Simulation summary

compound; space group; system; functional; remark; result; expt.
Cd₃Hg₂Te₅; Cm; neutral Cd_Hg center, 30-site supercell, all Δμ = 0 relative to the elemental phases; r²SCAN; -; defect formation enthalpy ΔH_f -0.74 eV; -
Cs₂YbCl₄; I4/mmm; -; r²SCAN; -; formation energy from the elements -2.58 eV/atom; -
InAl3AsSb3; Cm; -; DFT-LDA; -; m_e* 0.07 m_0; -
Mn2CrGeS6; R3; neutral Mn vacancy (site 1 of 2), 30-atom cell; HSE; -; "D(E) averaged from about 0.4 eV below to about 0.4 eV above E_F 0.200 states/eV per atom; spin polarisation near the Fermi level 41.21 %; total spin magnetic moment of the cell 28.82 Bohr magnetons; maximum local spin moment 4.297 Bohr magnetons"; -
Al₆Ge₅; R3̄c; Co_Al center, 1 out of 24; DFT-LDA; doubtful: it includes the strain energy of another functional's geometry; energy of substitution 1.11 eV; -
Zr₃PbO₈; I4̄2m; neutral Pbᵢ center, periodic cell with 24 atoms; DFT-LDA; -; "calculated widest band gap in the vicinity of the Fermi level 1.263 eV; calculated electronic gap between occupied and empty levels 1.263 eV"; -
TiV₃N₂; Imma; -; GGA-PBEsol; -; cell volume per atom 10.8 A^3/atom; -
SrMnAsO₆; P312; -; HISS; -; maximum local spin moment 2.656 Bohr magnetons; -
tau-MnAl; -; Ta_Mn center, 1 out of 16; r²SCAN+rVV10; -; energy of substitution 0.72 eV; -
Ti₈C₄NO₃; R3̄m; neutral N_C center (site 2 of 2), 32-site supercell, all Δμ = 0 relative to the elemental phases; r²SCAN; -; defect formation enthalpy ΔH_f -1.59 eV; -
Cs₂SiH₂F₄; C2/m; -; GGA-PBEsol; without LO-TO splitting; maximum zone-center phonon frequency (no LO-TO splitting) 1915 1/cm; -
RhBr₃; C2/m; 2D sheet, 4 ML; HSE06+D3; -; ionisation energy 7.05 eV; -
Au₃Sn; Cmcm; -; GGA-PBEsol; -; formation energy from the elements -0.04 eV/atom; -
CrPtPdNi; F222; neutral Ni_Pt center, 32-site supercell, all Δμ = 0 relative to the elemental phases; SevenNet-0 (machine-learned potential); -; defect formation enthalpy ΔH_f 0.79 eV; -
Ag₂ZnSiS₄; Pc; Cu_Zn center, 1 out of 4; PBEsol+D3(BJ); doubtful: it includes the strain energy of another functional's geometry; energy of substitution 1.56 eV; -
stannite Cu₂CdSnTe₄; -; -; r²SCAN; -; "a-axis lattice constant 6.258 Å; unit-cell edge length c 12.36 Å"; a = 6.198, c = 12.256 Å (stannite, 300 K)